Simulation summary

hybrid DFT (HSE06) gives the GeVO4 (100) surface in I4_1md, tetragonal (outermost layer O, subsurface GeVO2, from the bulk band edges) an ionization potential of 7.84 eV. DFT (r2SCAN) predicts that the Ba2MgSeO6 (111) surface in Fm-3m, cubic (outermost layer a half-occupied layer of Mg, subsurface Ba, from the bulk band edges) has an ionization potential of 3.93 eV. hybrid DFT (HSE06) predicts that the AgBiF4 (100) surface in P4/mmm, tetragonal (outermost layer a half-occupied layer of AgF2, subsurface BiF2, from the bulk band edges) has an ionization potential of 7.58 eV. DFT (r2SCAN) predicts that the wurtzstannite CZTS (210) surface (outermost layer Cu2ZnSnS4, subsurface Cu2ZnSnS4, from the bulk band edges) has an ionization potential of 5.38 eV. Measurements on Cu2ZnSnS4 (I-4) find an ionisation energy of 5.28 eV (single crystal, XPS). hybrid DFT (HSE06) gives the BaAgScTe3 (100) surface in P2_1/m, monoclinic (outermost layer Ag, subsurface Te, from the bulk band edges) an ionization potential of 4.65 eV. hybrid DFT (HSE06) predicts that the Gd4GeO8 (110) surface in Pnma, orthorhombic (outermost layer Gd, subsurface O, O, O, 2 O, Gd, GdO, Ge, GdO, O, O, GdO, Ge, GdO, Gd, 2 O, O, O, O, Gd, Gd, O, O, O, 2 O and Gd, from the bulk band edges) has an ionization potential of 5.10 eV. r2SCAN+rVV10 gives the Mn2PtS6 (20-1) surface in C2/m, monoclinic (outermost layer 3 S, subsurface Mn2Pt, from the bulk band edges) an ionization potential of 6.15 eV. DFT (r2SCAN) predicts that the (110) surface of Ba2ZnO2F2 in I4/mmm (ending in half a plane of O over Ba2ZnF2, from the bulk band edges) has an ionization potential of 3.85 eV. DFT (r2SCAN) gives the ZnTi(SO4)3 (11-20) surface in R3c, rhombohedral (outermost layer 3 O, subsurface O, S and S2O3, from the bulk band edges) an ionization potential of 9.81 eV. hybrid DFT (HSE06) predicts that the (10-11) surface of La3FeSiS7 in P63 (ending in half a plane of S over LaS, from the bulk band edges) has an ionization potential of 4.50 eV. DFT (r2SCAN) predicts that the (100) surface of SrLu2O4 in Pnma (ending in half a plane of Sr over O, from the bulk band edges) has an ionization potential of 3.33 eV. DFT (r2SCAN) gives the Nd3TaO7 (001) surface in C222_1, orthorhombic (outermost layer O, subsurface O and NdTa, from the bulk band edges) (remark: 4f levels left out) an ionization potential of 5.99 eV. r2SCAN+U gives the MgFeCrO4 (110) surface in Imma, orthorhombic (outermost layer a half-occupied layer of Mg, subsurface 2 O, from the bulk band edges) an ionization potential of 5.10 eV. hybrid DFT (HSE06) gives the C3H9F6N3O2V2 (010) surface in P222_1, orthorhombic (outermost layer 2 H, subsurface HC2 (out of H4C2), a half-occupied layer of H, a half-occupied layer of N, a half-occupied layer of H, 2 N, 3 H (out of H4C2), 2 F, C and 2 F, from the bulk band edges) an ionization potential of 5.08 eV. DFT (r2SCAN) predicts that the rhombohedral boron carbide (01-12) surface (outermost layer B, subsurface 2 B, from the bulk band edges) has an ionization potential of 5.54 eV. r2SCAN+rVV10 gives the C18H16CdN14O2 (2-10) surface in P-1, triclinic (outermost layer H, subsurface H3N, from the bulk band edges) an ionization potential of 6.34 eV. DFT (r2SCAN) gives the Ca3ZnO4 (112) surface in P4/mmm, tetragonal (outermost layer CaO, subsurface CaZnO2, from the bulk band edges) an ionization potential of 4.09 eV. DFT (r2SCAN) gives the Sr3CaIrO6 (11-20) surface in R-3c, rhombohedral (outermost layer 2 Sr, subsurface 2 O, from the bulk band edges) an ionization potential of 2.40 eV. DFT (r2SCAN) predicts that the Y2ScN3 (101) surface in Immm, orthorhombic (outermost layer YN, subsurface ScN, from the bulk band edges) has an ionization potential of 3.27 eV. DFT (r2SCAN) predicts that the lithium nitrate (10-14) surface in R-3c, rhombohedral (outermost layer O, subsurface LiNO, from the bulk band edges) has an ionization potential of 7.62 eV. r2SCAN+rVV10 predicts that the CdZnTeSe (010) surface in Cc, monoclinic (outermost layer CdTe, subsurface ZnSe, from the bulk band edges) has an ionization potential of 5.61 eV. DFT (r2SCAN) gives the (101) surface of Li2La2Ti3O10 in I4/mmm (ending in Li over O, from the bulk band edges) an ionization potential of 6.32 eV. r2SCAN+rVV10 gives the NaBC6H3F5 (001) surface in P2_1, monoclinic (outermost layer F, subsurface F and C, from the bulk band edges) an ionization potential of 6.88 eV. hybrid DFT (HSE06) gives the (111) surface of Ba2InNbO6 in Fm-3m (ending in half a plane of In over BaO3, from the bulk band edges) an ionization potential of 5.03 eV. r2SCAN+U gives the Ti8O15 (001) surface in P-1, triclinic (outermost layer O, subsurface Ti2O, from the bulk band edges) an ionization potential of 4.33 eV. DFT (r2SCAN) predicts that the SrAg2V4O12 (110) surface in P4/nbm, tetragonal (outermost layer a half-occupied layer of SrAg, subsurface 2 O, from the bulk band edges) has an ionization potential of 5.27 eV. r2SCAN+rVV10 predicts that the LaYTe3 (011) surface in Cmcm, orthorhombic (outermost layer Te, subsurface Te and Te, from the bulk band edges) has an ionization potential of 5.40 eV. DFT (r2SCAN) gives the ZnSO4·H2O (11-1) surface in C2/c, monoclinic (outermost layer O, subsurface SOH, from the bulk band edges) an ionization potential of 8.87 eV. r2SCAN+rVV10 predicts that the (100) surface of BiInS in C2/m (ending in S over Bi, from the bulk band edges) has an ionization potential of 4.87 eV. DFT (r2SCAN) gives the Mg2CoCr3S8 (01-12) surface in R-3m, rhombohedral (outermost layer a half-occupied layer of Cr, subsurface 2 S, from the bulk band edges) an ionization potential of 6.54 eV. hybrid DFT (HSE06) gives the (010) surface of Co(C4H6N8)(N3)2 in P-1 (ending in 2 N over CH2N (out of CH2N4) and N, from the bulk band edges) an ionization potential of 6.23 eV. hybrid DFT (HSE06) predicts that the ordered In0.25Al0.75As (100) surface in P-43m, cubic (outermost layer In (out of InAl), subsurface 2 As, from the bulk band edges) has an ionization potential of 4.97 eV.